DFT results

| compound | symmetry | case | theory | remark | result |
|---|---|---|---|---|---|
| Hf₃CN₂ | P3̄m1 | (101̄0) facet, 11.2 Å slab | GGA-PBEsol | doubtful: it includes the strain energy of another functional's geometry | surface formation energy 3.02 J m-2 |
| Zr₂CN | P3̄m1 | - | GGA-PBEsol | - | DOS within ~0.4 eV of EF 0.230 states/eV per atom |
| Ge₃N₄ | I4̄3d | neutral point defect Geᵢ, 28-site supercell | HSE06 hybrid DFT | - | computed largest spacing between adjacent energy levels near the Fermi level 1.131 eV; computed energy gap between occupied and unoccupied states 1.131 eV |
| intermetallic Fe₂CoAu | Pmmm | - | GGA-PBEsol | - | DOS within ~0.2 eV of EF 0.744 states/eV per atom; mean Fermi velocity ⟨vF⟩ 3.249 10⁵ m/s; spin polarization near the Fermi level -53.48 %; largest single-site spin moment (m_max) 2.613 Bohr magnetons |
| 4Hb-TaSe2 | P63/mmc | sheet, 1 layer | PBE+D3(BJ) | - | formation energy per atom -0.66 eV/atom |
| ordered Sn₃Mg₀.₅Zn₀.₅O₄ | - | freestanding sheet | GGA-PBE | doubtful | valence band maximum below the vacuum level 4.86 eV |
| ZrTiSi2 | Pm | Ta substituting for Ti (site 3 of 4), 25% Ta | GGA-PBEsol | doubtful: the average over energy may be far from the value at the Fermi level itself, and can even change the other way | DOS within ~0.4 eV of EF 0.375 states/eV per atom |
| intermetallic Mn₂NiZn | P4/mmm | - | SevenNet-0 (machine-learned potential) | - | formation energy per atom -0.05 eV/atom |